{"compound": "alpha-quartz SiO2", "system": "Au interstitial (Au_i), charge +2, spin 1/2, about C2 symmetry, nucleus: O with 2 Si at 1.64 to 1.66 Å, 2.47 Å from the atom with the most spin, mean of 2 alike", "method": "PBEsol on HSE06 geometries", "Fermi contact hyperfine coupling a_iso of ¹⁷O [MHz]": -25.2, "uniaxial hyperfine constant b of the oxygen-17 nucleus (A∥ = a + 2b) [MHz]": -14.5, "Voronoi spin population of the atom [electrons]": 0.088}
{"compound": "monoclinic HfO2", "space_group": "P2_1/c", "system": "Mo interstitial (Mo_i), charge +3, spin 1/2, about C1 symmetry, nucleus: O with 1 Mo at 2.09 Å, 3 Hf at 2.10 to 2.28 Å and 1 O at 2.40 Å, 2.09 Å from the atom with the most spin", "method": "r²SCAN on HSE06 geometries", "remark": "in a test radical the isotropic part was over 25% off the all-electron value", "Fermi contact hyperfine coupling a_iso of ¹⁷O [MHz]": -7.45, "uniaxial hyperfine constant b of the oxygen-17 nucleus (A∥ = a + 2b) [MHz]": -4.89}